{"formula": "Al substituted for one N atom 2.1 Å below the TiN(100) surface", "xc": "BEEF-vdW on rescaled rev-vdW-DF2 geometries", "remark": "the same calculation in rev-vdW-DF2 missed its lab check on pure metals; metastable, as a structure with a displaced host atom lies over 1 eV lower; reference state: run without spin, though it may be magnetic", "impurity segregation energy, E(this site) − E(same site type 4.3 Å deep) [eV]": -0.44}
{"formula": "magnesium interstitial in amorphous Na2Si2O5", "case": "+2 charge state, average over supercells", "xc": "DD-PBE0 on r2SCAN geometries", "remark": "not checked against measurements; a learned potential made the glass; a lower path may be missing", "overall barrier to travel 10 Å from the most stable position [eV]": 2.95}